DFT results

| crystal | case | method | remark | shortest F–Si bond length between adsorbate and surface [angstrom] |
|---|---|---|---|---|
| atomic F adsorbed on Si-terminated tetragonal WSi2(112) precovered with 12.9 O per nm² | 1.24 nm² cell | rev-vdW-DF2 | the surface itself rearranges; may include a further rebuilding of the surface | 1.58 |